monoclinic ZrO2 (space group P21/c), Ca on Zr's site, charge -2, atom: Zr with 7 O at 1.96 to 2.32 Å, 3.9 Å from the defect by r2SCAN ΔSCF (remark: such values missed their lab check, which had only other elements) → core-level Zr 3d binding-energy shift (relative to the perfect crystal) -0.50 eV, initial-state part of the Zr 3d shift (relative to the perfect crystal) -0.54 eV, final-state (screening) part of the Zr 3d shift (relative to the perfect crystal) 0.04 eV